crystal & space group & case & method & remark & electron effective mass [m0] \\
\hline
Cs4Co2Se3SF2 & Cm & - & PBEsol & doubtful & 2.15 \\
ZrTiNi2Ge2 & R3m & - & r2SCAN+rVV10 & - & 0.82 \\
ScSCl & Pmmn & sheet, 3 layers & HSE06+D3 & doubtful & 1.16 \\
monoclinic Li$_3$PSO$_3$ & Cm, #8 & - & PBEsol & - & 0.64 \\